DFT results

Formula, Symmetry, Functional, Remark, ΔE_mix vs. Pmm2 InGa3NAs3 and Pmm2 InAl3NAs3 [meV atom⁻¹]
ordered InAl1.5Ga1.5NAs3, "C2, monoclinic", PBE+D2, doubtful: it includes the strain energy of another functional's geometry, 2.764